compound, space group, functional, result
indium sulfide In2S5, No. 9, r2SCAN+rVV10, elastic constant (C11) 61.9 GPa; elastic constant (C12) 15.1 GPa; elastic constant (C13) 23.7 GPa; elastic constant (C22) 43.8 GPa; elastic constant (C23) 25.2 GPa; elastic constant (C33) 43.8 GPa
Ca2MnN3, C2/c, r2SCAN, elastic constant (C46) -7.4 GPa
Zr8Sn2C3N3, No. 164, r2SCAN, elastic constant (C11) 338 GPa; elastic constant (C12) 102 GPa; elastic constant (C13) 109 GPa; elastic constant (C33) 313 GPa; elastic constant (C44) 118 GPa; elastic constant (C14) 1.7 GPa
PtGaO4, I41md, r2SCAN, elastic constant (C11) 436 GPa; elastic constant (C12) 67.2 GPa; elastic constant (C13) 163 GPa; elastic constant (C33) 455 GPa; elastic constant (C44) 104 GPa; elastic constant (C66) 28.3 GPa
YNiAu intermetallic, No. 12, r2SCAN, elastic constant (C46) 1.2 GPa
Zr3Ru2In, P4/mmm, r2SCAN, elastic constant (C11) 282 GPa; elastic constant (C12) 65.2 GPa; elastic constant (C13) 107 GPa; elastic constant (C33) 148 GPa; elastic constant (C44) 68.3 GPa; elastic constant (C66) 60.0 GPa
AgZn2MnS4, I-42m, r2SCAN, elastic constant (C11) 78.4 GPa; elastic constant (C12) 65.5 GPa; elastic constant (C13) 61.8 GPa; elastic constant (C33) 96.5 GPa; elastic constant (C44) 27.7 GPa; elastic constant (C66) 28.3 GPa
lanthanum silver gallium selenide La2AgGaSe5, No. 36, r2SCAN+rVV10, elastic constant (C44) 20.7 GPa; elastic constant (C55) 37.0 GPa; elastic constant (C66) 26.8 GPa
Hf2PdPt3 intermetallic, No. 99, r2SCAN, elastic constant (C11) 231 GPa; elastic constant (C12) 207 GPa; elastic constant (C13) 152 GPa; elastic constant (C33) 298 GPa; elastic constant (C44) 69.7 GPa; elastic constant (C66) 114 GPa
La4GaTe2Se, No. 10, r2SCAN+rVV10, elastic constant (C44) 49.0 GPa; elastic constant (C55) 48.7 GPa; elastic constant (C66) 34.2 GPa; elastic constant (C15) -20.8 GPa; elastic constant (C25) 21.7 GPa; elastic constant (C35) 0.5 GPa
Ba3Se4I2, No. 15, r2SCAN+rVV10, elastic constant (C46) 1.9 GPa
strontium calcium magnesium arsenide SrCaMgAs2, No. 36, r2SCAN+rVV10, elastic constant (C11) 111 GPa; elastic constant (C12) 35.5 GPa; elastic constant (C13) 26.7 GPa; elastic constant (C22) 87.9 GPa; elastic constant (C23) 30.6 GPa; elastic constant (C33) 50.6 GPa